With r2SCAN with a full core hole, we obtain for an O atom (neighbours Zn at 1.82 Å (which has 3 O), Ga at 1.88 Å (4 O), Zn at 1.90 Å (4 O); 2.99 Å from the defect) at an O vacancy (charge 0; the missing O was bonded to 2 Ga and 1 Zn; nearest metals Ga at 1.6 Å, Ga at 1.7 Å, Zn at 2.6 Å, Ga at 3.3 Å and Zn at 3.5 Å) in InGaZnO₄ (amorphous, low density, 5.24 g/cm³) (remark: such values missed their lab check; a learned potential made the glass) a shift of the onset of the O K-edge absorption (relative to the same atom without the defect) of -0.70 eV and a shift of the centroid of the O K-edge absorption (relative to the same atom without the defect) of 0.15 eV.
Calculations on a free-standing (101) film of 8 cation layers cut from polar orthorhombic (Pca21) Hf0.5Zr0.5O2 (polar axis c, Hf and Zr in alternate planes, at -3% biaxial strain, with 1 × (OH⁻ added on the positive face and H⁺ added on the negative face) per 35 Å² cell) with r2SCAN+rVV10 (remark: not checked against measurements) yield a mean cation Bader charge in cation layer 7 (counted from the polarization's positive face) of 2.65 e and a mean cation Bader charge in cation layer 8 (counted from the polarization's positive face) of 2.60 e.
With r2SCAN+rVV10//rev-vdW-DF2, we obtain for atomic O adsorbed on Al-terminated γ-TiAl(110) (remark: the same calculation in rev-vdW-DF2 missed its lab check; the slab's lower magnetic state isn't used) a formation energy (against H2O(g) and H2(g)) of -2.08 eV.
Calculations on a Ga dangling bond (backed by three N) with Si in place of the Ga near the interface of SiO2 on the polar faces of Al0.25Ga0.75N (Al₀.₂₅Ga₀.₇₅N side of interface 1 with SiO₂ (Al₀.₂₅Ga₀.₇₅N(0001), metal polarity), distance 0.6 Å) with HSE (remark: one site in one model; its depth differs with its charge) yield a net spin moment (charge state +2) of 0.00 μB, a length of the Si atom's shortest bond, to N (charge state +2) of 1.716 Å and an intrinsic atomic orbital (IAO) charge of the Si atom (charge state +2) of 1.49 e.
With HSE06 + one-dimensional multiphonon theory, we obtain for substitutional Be (Be_C) in cubic diamond (carbon) (overall spin moment 2 μB when the defect charge is 0, 1 μB when it is -1) (remark: the spin is unsure; the carrier changes its orbital on the way; from an extrapolated curve; other routes probably dominate; such values missed their lab check badly, and real capture can be far faster) a direct multiphonon capture cross-section at 300 K (hole capture at charge -1) of 1.2e-15 cm², a direct multiphonon capture cross-section at 150 K (hole capture at charge -1) of 2.2e-15 cm², a direct multiphonon capture cross-section at 450 K (hole capture at charge -1) of 9e-16 cm², a direct multiphonon capture coefficient at 300 K (hole capture at charge -1) of 1.7e-08 cm³/s and an activation energy of the capture cross-section near 300 K (hole capture at charge -1) of -0.02 eV.
Calculations on a Pd interstitial (Pdᵢ) in monoclinic hafnia with DD-RSH-CAM (remark: a lower state may be missing; this method missed its lab check on levels) yield an emission width at 300 K (hole capture at charge +1) of 0.78 eV.
With DD-PBE0 on HSE06 geometries, we obtain for an Al-on-N antisite (Al_N) in 2H-aluminum nitride (charge +3, spin 1/2, about C1 symmetry, nucleus: Al with 2 N at 2.00 to 2.08 Å and 4 Al at 2.31 to 2.61 Å, part of the defect and with the most spin) (remark: this charge is never the stable one) a quadrupole coupling eQVzz/h of ²⁷Al of 15.9 MHz and a net spin on the atom (in its Voronoi cell) of 0.345 electrons.
With transition-state theory on r2SCAN+rVV10, we obtain for the reaction C5H13O2Si* + H2 → C5H14O2Si + H* at a full inhibitor layer of trimethoxy(propyl)silane (bound by Si(nPr)(OMe)3 + H* → SiC5H13O2* + CH4O; 2.8 per nm²) on a-SiO₂ with a surface OH coverage of 4.1 per nm² (lateral cell area 1.45 nm², under 10 Pa of gas) (remark: this method missed its lab check on layers' densities and losses; one patch of a glass that a learned potential made; the slab has a lower form) a log10 of the reverse rate constant in s⁻¹ (250 °C) of 3.3 and a log10 of the reaction probability per collision (250 °C) of -28.3.
Calculations on CF₃* → CF₂* + F* on Ir(111) with optB88-vdW//rev-vdW-DF2 (remark: the same calculation in rev-vdW-DF2 missed its lab check) yield an activation barrier from the adsorbed reactant of 0.31 eV.
With scalar-relativistic r2SCAN, we obtain for an isolated pair of neutral Br and Sb atoms (lowest electronic state found, spin-unrestricted) a net number of unpaired spins (1.3 Å apart) of 2, a net number of unpaired spins (1.4 Å apart) of 2, a net number of unpaired spins (1.5 Å apart) of 2, a net number of unpaired spins (1.6 Å apart) of 2, a net number of unpaired spins (1.8 Å apart) of 2 and a net number of unpaired spins (2 Å apart) of 2.
Calculations on a suspended (001)-oriented film, 0.59 nm in thickness, of niobium arsenide (NbAs) (I4₁md) (4 atomic layers thick, inequivalent surfaces, Nb-terminated top covered by an ordered hydrogen overlayer at 8.3 atoms nm⁻², T = 300 K, current ∥ the less conductive in-plane ⟨100⟩ axis) with PBEsol + non-self-consistent spin-orbit coupling on rescaled r2SCAN geometries (remark: not checked against measurements; functionals differ widely on its moments) yield a ballistic conductance per width of 3.11 G₀/nm, a ballistic conductance per cross-sectional area of 0.413 ×10¹⁵ S/m², a ratio to the bulk's ballistic conductance per area of 8.89 and a ratio to the bulk's conductivity (at the same constant relaxation time) of 4.46.
With scalar-relativistic LDA, we obtain for an isolated system of one neutral titanium atom and one neutral zinc atom (lowest-energy state found, with respect to the isolated atoms) (remark: not checked against measurements) an interaction energy (1.1 Å apart) of 52.87 eV, an interaction energy (1.2 Å apart) of 33.92 eV, an interaction energy (1.3 Å apart) of 22.11 eV, an interaction energy (1.4 Å apart) of 14.57 eV, an interaction energy (1.5 Å apart) of 9.477 eV and an interaction energy (1.6 Å apart) of 6.080 eV.
With PW6B95-D3(BJ)//ωB97X-D3(BJ), we obtain for the homogeneous gas reaction Hf(CH₃O)₄ + H → Hf(CH₃O)₃(HCHO) + H₂ (abstraction by H) (remark: the same calculation in ωB97M-V missed its lab check on transition metals' reaction enthalpies) a reaction enthalpy at 298 K of -43.4 kJ/mol.
Calculations on a Si dangling bond (backed by three Si) with P in place of the Si (charge 0; 0.5 Å into the Si from the interface; nearest its centre are P at 0.0 Å, Si at 2.3 Å and Si at 2.3 Å) in a stack of HfO₂ film on the Si(001) substrate with PBEsol on HSE06 geometries (remark: atoms' shifts narrowly missed their lab check; one small model of the interface) yield an initial-state O 1s binding-energy shift caused by the defect (mean over 2 atoms 3.9 Å from the defect's centre) of -0.01 eV, an initial-state Si 2p binding-energy shift caused by the defect (mean over 2 atoms 3.9 Å from the defect's centre) of 0.04 eV, an initial-state Si 2p binding-energy shift caused by the defect (mean over 2 atoms 4.1 Å from the defect's centre) of 0.06 eV and an initial-state Hf 4f binding-energy shift caused by the defect (one atom 4.1 Å from the defect's centre) of 0.00 eV.
With ωB97M-V//r2SCAN+rVV10, we obtain for SiCl₄/Si(100)-p(2×2), clean surface with buckled dimers (coverage 0.85 per nm², reacted: split into SiCl3 (on Si) and Cl (on Si), 1 Si-Cl bond opened) (remark: the same calculation in r2SCAN+rVV10 missed its lab check; other products may be lower) a reactive adsorption energy from the gas (negative if exothermic) of -2.75 eV.
Calculations on a suspended (111)-oriented film, 1.12 nm in thickness, of rhodium aluminide (RhAl) (Pm3̄m) (13 atomic layers thick, Al-terminated top and bottom, current in the [101̄] direction at 300 K) with r²SCAN (remark: not checked against measurements) yield a ballistic conductance per width (Fermi level shifted by -0.2 eV) of 8.58 G₀/nm, a ballistic conductance per width (Fermi level shifted by -0.1 eV) of 8.47 G₀/nm, a ballistic conductance per width (Fermi level shifted by +0.1 eV) of 7.81 G₀/nm and a ballistic conductance per width (Fermi level shifted by +0.2 eV) of 5.86 G₀/nm.